DFT results

Task: estimate the r2SCAN result for MgYGe in I4/mmm.
Answer: lattice parameter a 4.181 Å, unit-cell parameter c 15.26 Å, crystal density 4.627 g cm⁻³, mean distance to the closest neighbouring atom 2.950 Å and min. internuclear distance 2.933 Å

Task: estimate the HSE06 result for a substitutional Cu impurity at the Ni site in La2NiPtO6 in C2/m (1 in 4) (remark: not the ground state).
Answer: theoretical energy gap between occupied and unoccupied states 2.117 eV, net spin magnetisation per cell 7 Bohr magnetons and largest atomic spin magnetic moment 1.724 Bohr magnetons

Q: What does rev-vdW-DF2 give for a neutral Hf-on-V antisite in Hf2V3Rh in R-3m (24-atom cell)?
A: The D(E) averaged from about 0.4 eV below to about 0.4 eV above EF is 0.944 states/eV per atom.

Q: What does PBEsol give for the neutral S self-interstitial in Cs2Cd2SPo2 in C2/m (28-atom cell)?
A: The theoretical width of the largest electronic gap close to EF is 0.715 eV and the theoretical energy gap between occupied and unoccupied states is 0.715 eV.

Task: estimate the N12-SX result for a (100) slab of MgH2OCl2 in Pnma (4.4 Å film).
Answer: theoretical band gap 6.07 eV

Q: What does r2SCAN give for RbGdTe4 in P4/nbm (remark: doubtful: it includes the strain energy of another functional's geometry)?
A: The heat of formation is -1.09 eV/atom.

Task: estimate the MS1 result for Cu2C3S3 in P-1.
Answer: D(E) averaged from about 0.4 eV below to about 0.4 eV above EF 0.183 states/eV per atom

Q: What does vdW-DF2 give for Ga6Te3S2 in C2/m?
A: The D(E) averaged from about 0.4 eV below to about 0.4 eV above EF is 0.346 states/eV per atom.

Task: estimate the HSE06 result for Ge substituting for Bi in Sr3Bi2 in P-3m1 (1 in 12).
Answer: theoretical energy gap between occupied and unoccupied states 0.211 eV, net spin magnetisation per cell 1 Bohr magnetons and largest atomic spin magnetic moment 0.409 Bohr magnetons

Q: What does AM05+U give for Ba2PoMnO6 in Fm-3m (remark: not the ground state)?
A: The theoretical width of the largest electronic gap close to EF is 0.539 eV and the theoretical energy gap between occupied and unoccupied states is 0.539 eV.

Q: What does r2SCAN give for SrNi6P2 in P4/mmm?
A: The lattice parameter a is 3.812 Å and the unit-cell parameter c is 8.656 Å.

Task: estimate the PBEsol result for a (101) slab of BaMn2Bi2 in I4/mmm (12.9 Å film) (remark: not the ground state).
Answer: total magnetic moment per atom 1.20 Bohr magnetons per atom

Q: What does PET-OMat-S (machine-learned potential) give for a (100) slab of Fe3C-type Pt3Si (11.0 Å film)?
A: The surface energy σ is 1.50 J m⁻².

Q: What does r2SCAN+rVV10 give for Nb substituting for Sn in IrSn2 in Fm-3m (1 in 16)?
A: The D(E) averaged from about 0.4 eV below to about 0.4 eV above EF is 0.369 states/eV per atom.

Task: estimate the PET-OMAD-S (machine-learned potential) result for a (110) slab of Ir2Si in Fm-3m (11.9 Å film).
Answer: surface energy σ 2.30 J m⁻²

Task: estimate the r2SCAN+rVV10 result for TiCoNiZn in I-4m2.
Answer: D(E) averaged from about 0.2 eV below to about 0.2 eV above EF 0.434 states/eV per atom and mean Fermi speed 4.110 10⁵ m/s

Q: What does PBEsol give for a (010) slab of VW4Si10 in Fmmm (7.8 Å film)?
A: The electron work function is 4.46 eV.

Q: What does r2SCAN give for a (10-10) slab of Rb2NaIrBr6 in P-3m1 (12.7 Å film)?
A: The E_vac − E_CBM is 3.00 eV.

Q: What does r2SCAN give for a substitutional N impurity at the P site in InGa3P2As2 in P-4m2 (1 in 8)?
A: The substitutional energy is 1.46 eV.

Q: What does PBEsol give for the (010) surface of Ga2AlP2Sb in Imm2 (12.0 Å film)?
A: The E_vac − E_CBM is 4.45 eV.

Q: What does r2SCAN give for Ti6C2N in P42/mnm?
A: The theoretical band gap is 0.00 eV.

Q: What does r2SCAN give for a (110) slab of Sc4HfPd5 in P4/mmm (9.2 Å film)?
A: The theoretical band gap is 0.00 eV.

Q: What does PBEsol give for a (100) slab of YFe2BSi in I4mm (3.7 Å film)?
A: The electron work function is 3.70 eV.

Task: estimate the LDA result for a neutral Sc antisite on the Ba site in BaScP in P4/nmm (24-atom cell).
Answer: D(E) averaged from about 0.4 eV below to about 0.4 eV above EF 1.134 states/eV per atom

Q: What does r2SCAN+rVV10 give for the neutral Al vacancy (next to 2 As and 2 P) in InAl2P2As in Cm (36-atom cell) (remark: doubtful: the moment doesn't fit the electron count, so bands are partly filled on this k-mesh)?
A: The net spin magnetisation per cell is 2.883 Bohr magnetons and the largest atomic spin magnetic moment is 0.384 Bohr magnetons.

Q: What does r2SCAN give for the (001) surface of TlCl in Fm-3m (15.8 Å film)?
A: The surface energy σ is 0.10 J m⁻².

Task: estimate the HSE06 result for a neutral Al antisite on the Ga site in CaPd4Ga2Al in R-3m (32-atom cell, from the pure elements) (remark: doubtful: it includes the strain energy of another functional's geometry).
Answer: defect formation enthalpy ΔHf -0.33 eV

Task: estimate the r2SCAN+D3(BJ)+SOC result for a (100) slab of PtCu3 in I4/mmm (3.7 Å film) (remark: doubtful: it includes the strain energy of another functional's geometry).
Answer: surface energy σ 2.35 J m⁻²

Q: What does MS0 give for a neutral W vacancy in WMo5Al2 in P-4m2 (32-atom cell)?
A: The D(E) averaged from about 0.4 eV below to about 0.4 eV above EF is 0.528 states/eV per atom.

Q: What does PET-OMat-S (machine-learned potential) give for a neutral W vacancy (5-fold site) in Ta2W2S7Te in P1 (24-atom cell, from the pure elements) (remark: doubtful: it includes the strain energy of another functional's geometry)?
A: The defect formation enthalpy ΔHf is 4.07 eV.

Q: What does LDA+U give for a (11-20) slab of MnPbTeO6 in P312 (10.2 Å film) (remark: not the ground state; doubtful: it includes the strain energy of another functional's geometry)?
A: The surface energy σ is 1.33 J m⁻².

Task: estimate the r2SCAN+rVV10+SOC result for HfTiInAl in I4/mmm.
Answer: cell volume per atom 18.5 A^3/atom